First-principles data

compound; space group; case; functional; remark; result
beta-Si3N4; P63/m; Al on Si's site next to Mg on Si's site, charge 0, spin 1/2, about C1 symmetry, nucleus: Mg with 4 N at 1.91 to 2.05 Å, part of the defect, 2.05 Å from the atom with the most spin; HSE06 hybrid DFT; -; "quadrupole coupling eQVzz/h of ²⁵Mg -17.6 MHz; field-gradient asymmetry η 0.49; net spin on the atom (in its Voronoi cell) -0.003 electrons; net s spin on the atom (in its PAW sphere) -0.001 electrons; net p spin on the atom (in its PAW sphere) -0.002 electrons"
cleavage of CH₃CH(CH₃)N* into CH₃C(CH₃)N* and H* on Al/Cu-terminated η2-CuAl(001) (setting with b shortest and a longest); -; -; rev-vdW-DF2; -; "C-H distance in the transition state (breaking bond) 1.62 Å; magnitude of the transition state's imaginary frequency (rigid slab) 567 cm-1; net Bader charge on the adsorbate in the transition state -1.62 e; zero-point correction to the forward barrier -0.16 eV"
transformation of Si(OH)₃(OSc(OH)₂(H₂O)) into Sc(OH)₂(OOH)(H₂O) and Si(OH)₄ by reaction with H₂O₂ under aqueous conditions; -; solutes in molecular (undissociated) form, 1 M in pure water, implicit solvation only; r2SCAN-D4/SMD//B3LYP-D4; checked against only a few measurements; Gibbs energy of reaction at 25 °C -1.6 kJ/mol
wurtzite ZnO; -; point defect Pb(Zn), most stable geometry for each charge state; HSE06 hybrid DFT; not checked against measurements; "change in formation energy at a hydrostatic volume change of -1.5% (charge 0) 191 meV; change in formation energy at a hydrostatic volume change of +1.5% (charge 0) -186 meV; change in formation energy at -2% biaxial strain in the (001) plane (charge 0) 219 meV; change in formation energy at +2% biaxial strain in the (001) plane (charge 0) -261 meV; change in formation energy at -1% strain under uniaxial stress along [100] (charge 0) 32 meV; change in formation energy at +1% strain under uniaxial stress along [100] (charge 0) -36 meV"
TiSi; Pnma; Iᵢ diffusion, resting state I_Si plus kicked-out Si, rate-limiting saddle of three-dimensional migration, CN = 3 Si + 4 Ti, off-lattice host Ti; r2SCAN meta-GGA; rough, from a coarse k-mesh; relaxation volume 38.4 Å³
HfN; Fm3̄m; Pd diffusion via vacancies, on the N sublattice, in a pair with one N vacancy; optB86b-vdW on r2SCAN geometries; the same calculation in r2SCAN missed its lab check; activation energy of diffusion at a fixed vacancy concentration 3.31 eV
In-Ga-Zn oxide (amorphous, 2:1:3 metal atomic ratio); -; In atom (bonded to 6 O at 2.08 to 2.27 Å), sample 5, generated by quenching, no defect introduced; r2SCAN meta-GGA; "such values missed their lab check, which had only other elements; a learned potential made the glass"; "quadrupole coupling C_Q of ¹¹⁵In 200 MHz; field-gradient asymmetry η 0.19"
Ru(acac)(CO) adsorbed on Al/Ru-terminated RuAl(110); -; acac: acetylacetonate; rev-vdW-DF2; this method missed its lab check; formation energy (against Ru(s), CH4(g), H2O(g) and H2(g)) 5.46 eV
transition state of the gas-phase protolysis Ru(CH3)Cp(CO)2 + HCOOH → Ru(HCOO)(CH3)(CO)2 + CpH; -; singlet pathway; ωB97X-V; -; "Ru-C distance (breaking bond) 2.48 Å; Ru-C Mayer bond order (breaking bond) 0.55; H-O distance (breaking bond) 1.11 Å; H-O Mayer bond order (breaking bond) 0.58; Ru-O distance (forming bond) 2.21 Å; Ru-O Mayer bond order (forming bond) 0.56"
monoclinic HfO2; P21/c; F on O's site next to Sr on Hf's site, charge 0, spin 1/2, on the O site with 3 Hf at a mean 2.08 Å, about C1 symmetry, nucleus: Hf with 7 O at 1.97 to 2.32 Å, 2.1 Å from the atom with the most spin; HSE06 hybrid DFT; "this charge is never the stable one; the isotropic part lacks core polarization"; "principal ¹⁷⁷Hf hyperfine value (smallest in size) -21.3 MHz; principal ¹⁷⁷Hf hyperfine value (middle in size) -23.4 MHz; principal ¹⁷⁷Hf hyperfine value (largest in size) -25.6 MHz"
Nb surface vacancy on Nb/Si-terminated C40-NbSi₂(112̄0); -; non-reconstructed surface, lowest-γ termination; r2SCAN meta-GGA; "not checked against measurements; a lower path may exist; may not be converged with the cell's size; this ideal face wouldn't be stable in equilibrium"; "Vineyard attempt frequency (across [001]) 570 THz; magnitude of the saddle's imaginary frequency (across [001]) 2.1 THz"
amorphous InGaZnO₄; -; nearest metal to an H on metal at interstitial H (charge -1); LAK on r2SCAN geometries; "such values missed their lab check; a learned potential made the glass; some sites include a lasting rearrangement of the glass; most sites probably have a lower form"; "size of the quadrupole coupling C_Q of ⁶⁷Zn (mean over 31 sites where that is Zn) 20.4 MHz; size of the quadrupole coupling C_Q of ⁶⁷Zn (lowest of 31 sites where that is Zn) 10.0 MHz; size of the quadrupole coupling C_Q of ⁶⁷Zn (highest of 31 sites where that is Zn) 35.9 MHz; scatter (1σ) of the size of the quadrupole coupling C_Q of ⁶⁷Zn (over 31 sites where that is Zn) 6.8 MHz; size of the quadrupole coupling C_Q of ⁶⁷Zn (mean over the 19 sites where it's bonded to 3 O and 1 H) 22.1 MHz"
Y-doped layered hexagonal AlN (33.3% of cation sites, layers held flat); -; wz (0001) in-plane lattice, ε∥ = 0%, 1 SQS, Al₃₂Y₁₆N₄₈; r2SCAN+rVV10; -; "mean Bader charge of Al 2.49 e; mean Bader charge of Y 1.95 e; mean Bader charge of N -2.31 e"
Ge(100)(2×1)-H (one H atop each dimer atom) with 4.7 Br per nm² substituted for H; -; reaction H(surface) + HBr(g) → Br(surface) + H2(g), simulation cell with a 1.28 nm² cross-section parallel to the surface; rev-vdW-DF2//r2SCAN+rVV10; r2SCAN+rVV10 missed its lab check on metals; "mean reaction energy (from zero up to this coverage) -0.85 eV; mean reaction energy (from 3.1 per nm² up to this coverage) -0.78 eV"
(101̄0) surface of GaN, capped with one NH₂ per top-layer Ga and one H per top-layer N, after uptake of 8.1 HF per nm²; -; reaction HF(g) → HF(surface, split or whole), simulation cell with a 0.99 nm² cross-section parallel to the surface; HSE06//r2SCAN+rVV10; not checked against measurements; "mean reaction energy (from zero up to this coverage) -1.13 eV; mean reaction energy (from 6.1 per nm² up to this coverage) -0.95 eV"
amorphous In-Ga oxide (In:Ga = 1:5); -; "O atom (bonded to 2 In and 1 Ga; 3.04 Å from the defect) at an O vacancy (charge 0; the missing O was bonded to 1 In and 2 Ga; nearest metals Ga at 1.5 Å, In at 1.8 Å, Ga at 2.3 Å, Ga at 3.2 Å and Ga at 3.4 Å)"; HSE06 on r2SCAN geometries; "such values missed their lab check; a learned potential made the glass"; quadrupole coupling C_Q of ¹⁷O 4.44 MHz
clean MgO(100); -; "surface Mg atom (bonded to 5 O, and to F of the adsorbate; 0.3 Å above the adsorbate-free surface's top heavy atom) beside reacted XeF2 (split into Xe (with no bond to the surface) and 2 × F (on Mg)), adsorbate coverage of 0.71 per nm²"; HSE06 ΔSCF on r2SCAN+rVV10 geometries; "its lab check passed, but had no case like this; other products may be lower"; core-level Mg 2p3/2 binding-energy shift (relative to the substrate's own line) 0.82 eV
aqueous [TeO(C₂O₄)(OH)₄]²⁻ ion; -; "octahedral, singlet, ligand bound by 1 carboxyl O; ligand, in any protonation state: oxalate"; B3LYP-D4/C-PCM with no outer waters; -; "O-H bond length of the most positive H 0.974 Å; zero-point energy 215.5 kJ/mol; coordination number of Te 6"
a-In-Ga-O (cation ratio In:Ga = 2:1); -; O atom (bonded to 1 In and 2 Ga at 1.85 to 2.08 Å), sample 5, generated by quenching, no defect introduced; HSE06 on r2SCAN geometries; "such values missed their lab check; a learned potential made the glass"; quadrupole coupling C_Q of ¹⁷O 4.54 MHz
non-crystalline SiOₓ of composition x = 1.75 (Si₄₀O₇₀ cell); -; reaction Si-Si + HBr → Si-Br + H-Si of one molecule with one Si-Si bond, lowest among the bonds of this kind examined; r2SCAN on r2SCAN+rVV10 geometries; "the same calculation in r2SCAN+rVV10 missed its lab check on reaction energies; the glass is a bond-switching model"; reaction energy (from the free gas and the empty glass, negative if favourable) -0.60 eV
a-In-Zn-O (cation ratio In:Zn = 5:1); -; "In atom (bonded to 5 O; to 6 O without the defect; 2.98 Å from the defect) at interstitial H (charge -1; as a hydroxyl; nearest metals In at 2.6 Å, In at 3.0 Å, In at 3.0 Å, In at 3.3 Å and In at 3.3 Å)"; r2SCAN meta-GGA; "not checked against measurements; a learned potential made the glass; the structure isn't a minimum in HSE06; it may ionize in a larger cell; metals trap two of the electrons, and in HSE06 such forms are almost never as stable as charge +1; includes a lasting rearrangement of the glass; without the cell's charged background, about 0.2 eV higher per unit of positive charge; with the core hole its sign may differ"; "initial-state In 1s binding-energy shift (relative to its element's mean in the defect-free film) 0.47 eV; initial-state In 1s binding-energy shift (relative to the same atom without the defect) 0.58 eV"
the fourth transition state in the aqueous cleavage of the Si-O bond of Si(NH2)3-OSiH3 (a cluster model of silicon oxynitride) by F⁻ with NH4⁺; -; "3 further explicit waters, etchant at 1 mol/L, its parts already together, associative path; at this point: Si-O breaks"; B3LYP-D4/C-PCM; -; "Si-O distance (bond to the leaving group) 2.781 Å; magnitude of the imaginary frequency 63 cm-1"
Fd-3m diamond doped to a level of 1.4×10²¹/cm³ by replacing 0.781% of its C with Ge; -; regular array of uncharged dopant atoms, r2SCAN-optimized cell of the undoped host, site point group -43m; r2SCAN meta-GGA; not checked against measurements; "mean nearest-neighbor distance of Ge 1.764 Å; displacement of Ge from the lattice site 0.00 Å; mean nearest-neighbor distance of the replaced atom in the undoped host 1.541 Å"
Al₃Pd₂; P3̄m1; free-standing 3 nm thick (10-10) film, 25-atomic-layer slab, Al termination on both surfaces, 300 K, current ∥ [12̄10]; r2SCAN meta-GGA; not checked against measurements; "ballistic conductance per width 18.2 G₀/nm; ballistic conductance per cross-sectional area 0.471 ×10¹⁵ S/m²; ratio to the bulk's ballistic conductance per area 0.875; ratio to the bulk's conductivity (at the same constant relaxation time) 0.747"